Calculated properties

## In₂Au₁₅Cu₂Nb (space group Pm), (010)-oriented surface
r²SCAN results
surface energy: 0.90 J/m²

## Zr₃Ca₄BaRb₆O₁₄ (space group C2)
HSEsol results
volume: 15.7 Å³ per atom